| Crystal | Symmetry | Case | Method | Cell volume per atom [Å3/atom] |
|---|---|---|---|---|
| Mo₃ReS₈ | No. 187 | -3% biaxial strain in the (0001) plane | PBE+D3(BJ) | 16.5 |